DFT results

We ran PBEsol on the (111) surface plane of Rb₂SbBr₆ [No. 225] (6.1 Å film) and found that its surface energy is 0.06 J/m2.

When the neutral hafnium vacancy (VHf) in ordered Hf₀.₅Ti₀.₅O₂ [No. 113] (24-atom cell) is calculated with PBE, the mean outward shift of the defect site's first shell of neighbours is 0.186 Å and the largest shift of a host atom is 0.476 Å.